First-principles data

* monoclinic HfO2 (P21/c), Si-Ca pair (Si_Hf–Ca_Hf): PBE0 Eb (isolated defects minus complex) for Ca_Hf^2- + Si_Hf^0 -> (Ca_Hf–Si_Hf)^2- 0.72 eV
* C18H12Lu2O14 (P-1), vacancy on the C sublattice, 2i site at (0.13, 0.45, 0.08), in equilibrium with the host's decomposition products: r2SCAN+rVV10 with HSE06 band edges (remark: further charges may be stable) formation energy at the VBM for charge state +1 0.59 eV, formation energy at the VBM for charge state 0 1.05 eV, formation energy at the VBM for charge state -1 5.17 eV